ordered Cs1.5Na1.5As [R-3m, #166]
functional: G₀W₀@r2SCAN (with r2SCAN's spin-orbit coupling added)
smallest direct bandgap in single-shot GW (G₀W₀) with spin–orbit effects: 1.23 eV
calculated offset of the smallest direct gap above the band gap in G0W0 with SOC: 0.14 eV

Sc(IO3)3 [P63, #173]
functional: G₀W₀@r2SCAN (with r2SCAN's spin-orbit coupling added)
smallest direct bandgap in single-shot GW (G₀W₀) with spin–orbit effects: 6.18 eV
calculated offset of the smallest direct gap above the band gap in G0W0 with SOC: 0.06 eV

ordered Mg0.5Cd0.5S [Pna21, #33]
functional: G₀W₀@r2SCAN (with r2SCAN's spin-orbit coupling added)
smallest direct bandgap in single-shot GW (G₀W₀) with spin–orbit effects: 3.89 eV
calculated offset of the smallest direct gap above the band gap in G0W0 with SOC: 0.00 eV

Y(CO3)F [P-62c]
functional: G₀W₀@r2SCAN (with r2SCAN's spin-orbit coupling added)
smallest direct bandgap in single-shot GW (G₀W₀) with spin–orbit effects: 8.13 eV
calculated offset of the smallest direct gap above the band gap in G0W0 with SOC: 0.02 eV

NaScAs2O7 [C2, #5]
functional: G₀W₀@r2SCAN (with r2SCAN's spin-orbit coupling added)
smallest direct bandgap in single-shot GW (G₀W₀) with spin–orbit effects: 7.03 eV
calculated offset of the smallest direct gap above the band gap in G0W0 with SOC: 0.04 eV

CaSnN2 [R-3m, #166]
functional: G₀W₀@r2SCAN (with r2SCAN's spin-orbit coupling added)
smallest direct bandgap in single-shot GW (G₀W₀) with spin–orbit effects: 2.84 eV
calculated offset of the smallest direct gap above the band gap in G0W0 with SOC: 0.00 eV

IBr [Cmcm, #63]
functional: G₀W₀@r2SCAN (with r2SCAN's spin-orbit coupling added)
smallest direct bandgap in single-shot GW (G₀W₀) with spin–orbit effects: 2.99 eV
calculated offset of the smallest direct gap above the band gap in G0W0 with SOC: 0.10 eV

TlHBr2 [I4/mcm]
functional: G₀W₀@r2SCAN (with r2SCAN's spin-orbit coupling added)
smallest direct bandgap in single-shot GW (G₀W₀) with spin–orbit effects: 3.61 eV
calculated offset of the smallest direct gap above the band gap in G0W0 with SOC: 0.00 eV

MgCd2TeO6 [P21/c, #14]
functional: G₀W₀@r2SCAN (with r2SCAN's spin-orbit coupling added)
smallest direct bandgap in single-shot GW (G₀W₀) with spin–orbit effects: 3.85 eV
calculated offset of the smallest direct gap above the band gap in G0W0 with SOC: 0.00 eV

LiPbBiF8 [I-4, #82]
functional: G₀W₀@r2SCAN (with r2SCAN's spin-orbit coupling added)
smallest direct bandgap in single-shot GW (G₀W₀) with spin–orbit effects: 5.37 eV
calculated offset of the smallest direct gap above the band gap in G0W0 with SOC: 0.00 eV

CsTaCl6 [R-3, #148]
functional: G₀W₀@r2SCAN (with r2SCAN's spin-orbit coupling added)
smallest direct bandgap in single-shot GW (G₀W₀) with spin–orbit effects: 5.18 eV
calculated offset of the smallest direct gap above the band gap in G0W0 with SOC: 0.06 eV

Ba2HfS4 [I4/mmm, #139]
functional: G₀W₀@r2SCAN (with r2SCAN's spin-orbit coupling added)
smallest direct bandgap in single-shot GW (G₀W₀) with spin–orbit effects: 2.21 eV
calculated offset of the smallest direct gap above the band gap in G0W0 with SOC: 0.16 eV

SnICl [Pmn21, #31]
functional: G₀W₀@r2SCAN (with r2SCAN's spin-orbit coupling added)
smallest direct bandgap in single-shot GW (G₀W₀) with spin–orbit effects: 3.32 eV
calculated offset of the smallest direct gap above the band gap in G0W0 with SOC: 0.00 eV

Na2Pb2O3 [I213, #199]
functional: G₀W₀@r2SCAN (with r2SCAN's spin-orbit coupling added)
smallest direct bandgap in single-shot GW (G₀W₀) with spin–orbit effects: 1.82 eV
calculated offset of the smallest direct gap above the band gap in G0W0 with SOC: 0.01 eV

SrBiO2Cl [Cmcm, #63]
functional: G₀W₀@r2SCAN (with r2SCAN's spin-orbit coupling added)
smallest direct bandgap in single-shot GW (G₀W₀) with spin–orbit effects: 4.97 eV
calculated offset of the smallest direct gap above the band gap in G0W0 with SOC: 0.05 eV

ordered KSn0.5Ge0.5H3 [Pm, #6]
functional: G₀W₀@r2SCAN (with r2SCAN's spin-orbit coupling added)
smallest direct bandgap in single-shot GW (G₀W₀) with spin–orbit effects: 3.89 eV
calculated offset of the smallest direct gap above the band gap in G0W0 with SOC: 0.11 eV

KAgO [I4/mmm]
functional: G₀W₀@r2SCAN (with r2SCAN's spin-orbit coupling added)
smallest direct bandgap in single-shot GW (G₀W₀) with spin–orbit effects: 3.51 eV
calculated offset of the smallest direct gap above the band gap in G0W0 with SOC: 0.32 eV

CsIO3 [R3m, #160]
functional: G₀W₀@r2SCAN (with r2SCAN's spin-orbit coupling added)
smallest direct bandgap in single-shot GW (G₀W₀) with spin–orbit effects: 5.02 eV
calculated offset of the smallest direct gap above the band gap in G0W0 with SOC: 0.00 eV

Hg2WO4 [C2/c]
functional: G₀W₀@r2SCAN (with r2SCAN's spin-orbit coupling added)
smallest direct bandgap in single-shot GW (G₀W₀) with spin–orbit effects: 3.13 eV
calculated offset of the smallest direct gap above the band gap in G0W0 with SOC: 0.13 eV

Li2TeO3 [Cmc21, #36]
functional: G₀W₀@r2SCAN (with r2SCAN's spin-orbit coupling added)
smallest direct bandgap in single-shot GW (G₀W₀) with spin–orbit effects: 5.62 eV
calculated offset of the smallest direct gap above the band gap in G0W0 with SOC: 0.19 eV

NaSbTe2 [Cc, #9]
functional: G₀W₀@r2SCAN (with r2SCAN's spin-orbit coupling added)
smallest direct bandgap in single-shot GW (G₀W₀) with spin–orbit effects: 1.07 eV
calculated offset of the smallest direct gap above the band gap in G0W0 with SOC: 0.12 eV

Sc4O4(OH)3F [Cm]
functional: G₀W₀@r2SCAN
smallest direct bandgap in single-shot GW (G₀W₀) with spin–orbit effects: 7.57 eV
calculated offset of the smallest direct gap above the band gap in G0W0 with SOC: 0.29 eV

LiAlCl4 [I-4, #82]
functional: G₀W₀@r2SCAN
smallest direct bandgap in single-shot GW (G₀W₀) with spin–orbit effects: 9.34 eV
calculated offset of the smallest direct gap above the band gap in G0W0 with SOC: 0.21 eV

ScO(OH) [Cmc21]
functional: G₀W₀@r2SCAN
smallest direct bandgap in single-shot GW (G₀W₀) with spin–orbit effects: 7.32 eV
calculated offset of the smallest direct gap above the band gap in G0W0 with SOC: 0.00 eV